compound, system, theory, remark, result
reaction Ta(N(CH3)2)5(NH)* → Ta(N(CH3)2)5* + NH* on N-terminated ε-TaN(10-11), -, r2SCAN+rVV10//rev-vdW-DF2, the same calculation in rev-vdW-DF2 missed its lab check, activation barrier from the adsorbed reactant 0.41 eV
the reaction cyclo[C(CH2CH3)(SiH3)CHCHCHCH]* → cyclo[C(CH2CH3)(SiH2)CHCHCHCH]* + H* on Si-terminated NiSi2(111), -, optB88-vdW//rev-vdW-DF2, the same calculation in rev-vdW-DF2 missed its lab check, activation barrier from the adsorbed reactant 1.14 eV; energy of the transition state relative to the gas-phase reactant 0.17 eV
the reaction Ta(CO)* → Ta* + CO* on Al-terminated Al3Ta(110), -, optB88-vdW//rev-vdW-DF2, the same calculation in rev-vdW-DF2 missed its lab check, activation barrier from the adsorbed reactant 1.60 eV
the reaction SiH2I2* → SiHI2* + H* on Si-terminated tetragonal MoSi2(112), -, RPBE//rev-vdW-DF2, "the reactant is unbound in this method, so this means little", activation barrier from the adsorbed reactant 0.32 eV
splitting of surface-bound Mo(N(CH₃)₂)4 into the adsorbates Mo(CH₃NCH₂)(N(CH₃)₂)3 and H on the (110) face of molybdenum carrying 11.4 preadsorbed oxygen atoms per nm², slab cell with a surface area of 1.75 nm², RPBE//rev-vdW-DF2, "includes a transfer of charge that depends on the cell, and is probably overstated; an adsorbed state may be short-lived; it may split as it lands; the layer has a lower arrangement that the search missed", activation barrier from the adsorbed reactant 2.04 eV
the reaction Me-amd* → CH3NC(CH3)NCH2* + H* on Al/Ir-terminated IrAl(110), "Me-amd: N,N'-dimethylacetamidinate", RPBE//rev-vdW-DF2, -, activation barrier from the adsorbed reactant 0.83 eV
reaction SiH2Cl2* → SiH2Cl* + Cl* on Si-terminated CoSi2(111) precovered with 6.3 CH2CHCH2 per nm², slab cell with a surface area of 1.12 nm², r2SCAN+rVV10//rev-vdW-DF2, "the same calculation in rev-vdW-DF2 missed its lab check on clean surfaces' barriers; the surface itself rearranges; the layer rearranges into a higher form than its reference, and a lower one may exist; the search may have missed a lower arrangement of the layer; only an estimate, as no saddle converged", activation barrier from the adsorbed reactant 7.44 eV; reverse activation barrier from the separately adsorbed products 6.58 eV
surface reaction CH₃CH₂CH₂CH_ads → CH₃CH₂CH₂C_ads + H_ads on single-crystal Rh(211), -, optB88-vdW//rev-vdW-DF2, the same calculation in rev-vdW-DF2 missed its lab check, activation barrier from the adsorbed reactant 0.32 eV
elementary step N₂* → 2N* on Ru(0001) with a F precoverage of 11.8 × 10¹⁴ atoms/cm², slab cell with a surface area of 1.02 nm², optB88-vdW//rev-vdW-DF2, the same calculation in rev-vdW-DF2 missed its lab check on clean surfaces' barriers, "activation barrier from the adsorbed reactant 3.59 eV; reverse activation barrier from the separately adsorbed products 3.39 eV; energy of the transition state relative to the gas-phase reactant 3.19 eV; energy of the transition state less that on the clean surface, both relative to the gas 2.36 eV"
conversion of the adsorbed aluminum complex Al(acac)(CH₃)₂ to Al(CH₃)₂* and acac* on CoAl(110) terminated by a plane of aluminum and cobalt atoms, acac: acetylacetonate, RPBE//rev-vdW-DF2, "the program warned about an electronic state; only an estimate, as no saddle converged; the reactant is unbound in this method, so this means little", activation barrier from the adsorbed reactant 0.85 eV
the reaction cyclo[CH2CH2CH2CH2CH]* → cyclo[CH2CH2CH2CHCH]* + H* on Si-terminated C49-TiSi2(021) (axes a < c < b), -, r2SCAN+rVV10//rev-vdW-DF2, "the same calculation in rev-vdW-DF2 missed its lab check; the barrier may be too low, as DFT didn't follow the whole path", activation barrier from the adsorbed reactant 1.56 eV
surface reaction Ir(CH₂CHCH₂)_ads → Ir(CH₂CCH₂)_ads + H_ads on single-crystal Ir(111), -, optB88-vdW//rev-vdW-DF2, the same calculation in rev-vdW-DF2 missed its lab check, activation barrier from the adsorbed reactant 1.07 eV
the reaction CH3CH* → CH2CH* + H* on Si-terminated NbSi2(10-12), -, RPBE//rev-vdW-DF2, -, activation barrier from the adsorbed reactant 0.63 eV
the reaction CH3CH2CHC* → CH3CHCHC* + H* on Al-terminated θ-CuAl2(001), -, optB88-vdW//rev-vdW-DF2, the same calculation in rev-vdW-DF2 missed its lab check, activation barrier from the adsorbed reactant 0.89 eV
CH₃CCN(CH₃)CH₃* fragmentation step giving N(CH₃)₂* + CH₃CC* on a NiAl(110) slab with an Al/Ni mixed termination, -, RPBE//rev-vdW-DF2, -, activation barrier from the adsorbed reactant 0.49 eV; energy of the transition state relative to the gas-phase reactant -0.27 eV
reaction Ti(CH3)2Cp2* → Ti(CH2)(CH3)Cp2* + H* on Si-terminated TiSi(210) (axes b < c < a), -, RPBE//rev-vdW-DF2, "the barrier may be too low, as DFT didn't follow the whole path; the reactant is unbound in this method, so this means little", activation barrier from the adsorbed reactant 1.30 eV
"loss of one H atom from adsorbed CH₃NCH₂CHN(CH₂)CH₃ to the Co/Si-terminated CoSi(100) surface, leaving CH₃N(CH₂)CHCHNCH₃* and H*", -, RPBE//rev-vdW-DF2, -, activation barrier from the adsorbed reactant 1.18 eV
the reaction AlH2Cl* → AlHCl* + H* on Cu(111), -, optB88-vdW//rev-vdW-DF2, the same calculation in rev-vdW-DF2 missed its lab check, activation barrier from the adsorbed reactant 0.06 eV; energy of the transition state relative to the gas-phase reactant -1.48 eV
reaction RuCp2* → Ru(Cp)* + (Cp)* on Al-terminated RuAl(100), -, RPBE//rev-vdW-DF2, "the saddle is mainly another motion than the bond's breaking; the reactant is unbound in this method, so this means little", activation barrier from the adsorbed reactant 2.08 eV
CH₃NH₂* → CH₃* + NH₂* on the Si-terminated HfSi(210) surface (b < c < a), -, rev-vdW-DF2, this method missed its lab check, activation barrier from the adsorbed reactant 2.11 eV; energy of the transition state relative to the gas-phase reactant 0.62 eV
splitting of CH₂NH* into co-products CH₂* and NH* on the (110) face of tungsten, -, rev-vdW-DF2, this method missed its lab check, activation barrier from the adsorbed reactant 0.68 eV; energy of the transition state relative to the gas-phase reactant -2.14 eV
the reaction SiCl3F* → SiCl2F* + Cl* on Si-terminated tetragonal WSi2(112), -, rev-vdW-DF2, this method missed its lab check; DFT didn't follow the whole path; the saddle is mainly another motion than the bond's breaking, activation barrier from the adsorbed reactant 0.33 eV; energy of the transition state relative to the gas-phase reactant -0.07 eV
the reaction Mo(NH)(PF3)2* → MoN(PF3)2* + H* on Mo/N-terminated β-Mo2N(001), -, r2SCAN+rVV10//rev-vdW-DF2, the same calculation in rev-vdW-DF2 missed its lab check, activation barrier from the adsorbed reactant 1.26 eV
reaction TaH2(Cp)* → TaH2* + (Cp)* on Si-terminated TaSi2(10-12), -, optB88-vdW//rev-vdW-DF2, "the same calculation in rev-vdW-DF2 missed its lab check; the surface itself rearranges; the path may rise further; the barrier may be far too high, as the path may not begin at the reactant's lowest pose; only an estimate, as no saddle converged", activation barrier from the adsorbed reactant 2.60 eV